DFT results

Compound & Symmetry & Functional & E$_{hull}$ [meV per atom] & Mass density [g/cm3] & Formation energy per atom including spin-orbit coupling [eV/atom] \\
\hline
Cu$_3$Ra$_2$O$_4$Cl$_2$ & I4/mmm, tetragonal & r2SCAN+U & 5 & 5.64 & -1.753 \\